{"compound": "AlGaTe2", "system": "sheet", "method": "PBE0@PBE", "electron affinity [eV]": 3.03}
{"compound": "Ti2AlC MAX phase(10-10)", "space_group": "No. 194", "system": "8.0 Å slab", "method": "PET-MAD-S 1.6 (machine-learned potential)", "surface energy [J/m2]": 2.79}
{"compound": "ilmenite-type MgSnO3(11-20)", "system": "5.2 Å slab", "method": "MACE-MPA-0+D3(BJ) (machine-learned potential)", "surface energy [J/m2]": 1.61}
{"compound": "TiPtSe2Te2", "space_group": "P-3m1", "method": "rev-vdW-DF2", "lattice constant a [Å]": 3.823, "lattice constant c [Å]": 11.37}
{"compound": "C", "space_group": "Fd-3m", "system": "(110) surface, 7.5 Å film, hydrogen-capped", "method": "HSE06@PBE", "electron affinity [eV]": 0.82}
{"compound": "hexagonal Ni2P", "method": "r²SCAN", "density of states within about 0.4 eV of the Fermi level [states/eV per atom]": 0.493}
{"compound": "ReNCl4", "space_group": "No. 79", "system": "tungsten atom occupying a rhenium lattice site, site fraction 1/4", "method": "rev-vdW-DF2", "lattice constant a [Å]": 8.203, "lattice constant c [Å]": 3.992, "mean distance from the doped site to its nearest neighbour [Å]": 1.768, "change in volume per atom [%]": -0.116}
{"compound": "ordered Ge0.5Si0.5CrSe3", "system": "iron atom occupying a silicon lattice site in a sheet, site fraction 1/4", "method": "GGA-PBE", "net spin moment of the cell [μB]": 28, "largest spin moment on one atom [μB]": 2.913}
{"compound": "In2AlAs3(100)", "space_group": "No. 119", "system": "4.3 Å slab", "method": "PBE0@PBE", "ionization energy [eV]": 5.94}
{"compound": "Ti2SiGe", "space_group": "P-6m2", "system": "neutral C interstitial, 36-atom cell, from the pure elements", "method": "TPSS", "remark": "doubtful: it includes the strain energy of another functional's geometry", "formation energy [eV]": -0.13}
{"compound": "alpha-Ti(11-20)", "space_group": "No. 194", "system": "8.8 Å slab", "method": "GGA-PBEsol", "work function [eV]": 2.52, "measured": "Ti (hcp, P63/mmc): work function = 4.33 eV"}
{"compound": "ordered BeZn3S3Te0.5Se0.5", "space_group": "No. 6", "method": "GGA-PBEsol", "volume [Å³/atom]": 19.4}
{"compound": "CsY2CAs", "space_group": "No. 99", "system": "phosphorus atom occupying a carbon lattice site, site fraction 1/6", "method": "HSEsol", "remark": "doubtful", "net spin moment of the cell [μB]": 1}
{"compound": "half-Heusler ScPdSb", "space_group": "F-43m", "system": "(110) surface, 4.4 Å film", "method": "PET-OMAD-S (machine-learned potential)", "surface energy [J/m2]": 1.27}
{"compound": "HfZr2CN2(10-10)", "space_group": "No. 164", "system": "8.4 Å slab", "method": "r²SCAN", "remark": "doubtful: it includes the strain energy of another functional's geometry", "surface energy [J/m2]": 2.82}
{"compound": "B1 NaI(110)", "system": "4.5 Å slab", "method": "PBE+D3(BJ)", "theoretical band gap [eV]": 3.47, "measured": "bulk NaI (Fm-3m): band gap = 5.8 eV"}
{"compound": "La2Si3O9", "space_group": "No. 176", "system": "neutral lanthanum-site vacancy, 28 atoms/cell", "method": "GGA-PBE", "net spin moment of the cell [μB]": 3, "largest spin moment on one atom [μB]": 0.438}
{"compound": "ordered W0.5Mo0.5GeSi", "space_group": "No. 12", "system": "neutral antisite tungsten on the molybdenum sublattice, 36-atom host supercell, chemical potentials taken from the elemental phases", "method": "GGA-PBEsol", "formation energy [eV]": 0.53}
{"compound": "Li2CdSiO4", "space_group": "C2/m", "system": "under -2.4% of biaxial strain in the (001) plane (on the ordered crystal's own axes)", "method": "GGA-PBEsol", "lattice constant a [Å]": 9.440, "lattice constant b [Å]": 2.759, "lattice constant c [Å]": 5.758}
{"compound": "ZrPtSi2", "space_group": "No. 51", "method": "r²SCAN", "density of states within about 0.4 eV of the Fermi level [states/eV per atom]": 0.481}
{"compound": "MgO(110)", "space_group": "No. 225", "system": "14.9 Å slab", "method": "LDA", "theoretical band gap [eV]": 2.15, "measured": "bulk MgO (Fm-3m): band gap = 7.6 eV"}
{"compound": "In3GaGeTe5", "space_group": "C2", "system": "P substituting for Te (site 5 of 5), 1 in 15", "method": "rev-vdW-DF2", "density of states within about 0.4 eV of the Fermi level [states/eV per atom]": 0.389}
{"compound": "ordered GeZr0.5Ti0.5O4", "space_group": "No. 21", "method": "BLYP", "theoretical widest gap near the Fermi level [eV]": 2.840, "theoretical gap between filled and empty levels [eV]": 2.840}
{"compound": "GaAl2P3", "space_group": "No. 156", "method": "GFN1-xTB (tight binding)", "shear modulus (Hill average) [GPa]": 35.34, "Young's modulus (Hill average) [GPa]": 89.63, "elastic constant C11 [GPa]": 118.2, "elastic constant C12 [GPa]": 42.05, "elastic constant C13 [GPa]": 34.33, "elastic constant C33 [GPa]": 122.1}